Simulation summary

Within HSE06, KCa2AcSe4 [P2/m] is found to have a theoretical minimum direct band gap of 2.24 eV, a theoretical Eg (with SOC) of 2.16 eV and a theoretical smallest direct gap including spin–orbit coupling (SOC) of 2.16 eV.